When NiAs-type IrSb is calculated with r2SCAN meta-GGA, the formation energy from the elements is -0.23 eV per atom. When TlSc2C (R-3m, No. 166) (spin-orbit: if heavy) is calculated with Ziman's formula (on r2SCAN's electron-phonon coupling, with PBEsol's spin-orbit correction), the relative increase in electron-phonon resistivity with temperature at room temperature in r²SCAN (spin-orbit correction included, if any) is 0.370 % per K. We ran r2SCAN+rVV10 on Ru5Ag3Te10 (P21/c, No. 14) and found that its computed band gap is 0.00 eV. When In4Se3S (P63mc, No. 186) is calculated with r2SCAN+rVV10, the magnetization M is 0.00 μB/atom. We ran r2SCAN meta-GGA on LaNiAsO6 (P-6c2) and found that its density is 5.68 g cm⁻³ and its E_coh is 5.16 eV per atom. When BiPbPd2YCaLi2 (P-4m2, No. 115) is calculated with r2SCAN+rVV10, the shear modulus μ is 34 GPa and the Young's modulus of elasticity is 88 GPa. We ran HSE06+D3 on WMoSe2S2 (P-6m2) and found that its volume is 17.7 Å³ per atom. We ran vdW-DF-cx on IrTe2 (P-1, No. 2) and found that its formation energy from the elements is -0.24 eV per atom. We ran r2SCAN+U on Mn2LaKO6 (Fm-3m, No. 225) and found that its largest local moment is 2.49 Bohr magnetons, its magnetization is 0.00 T and its energetic preference for ferromagnetism over the lowest-lying alternative ordering is -81 meV per magnetic atom. We ran r2SCAN meta-GGA on Pt8Y8O27 (C2, No. 5) and found that its shear modulus μ is 96 GPa and its Young's modulus of elasticity is 248 GPa. When InK3Sb2 (Ibam, No. 72) is calculated with r2SCAN+rVV10, the B_0 is 14 GPa. When Sc3TiNb4N (P4/mmm) is calculated with r2SCAN meta-GGA, the density is 5.93 g cm⁻³, the energy above the lowest-energy combination of other phases is 109 meV atom⁻¹, the E_coh is 5.63 eV per atom and the D(E_F) is 1.11 per eV per atom.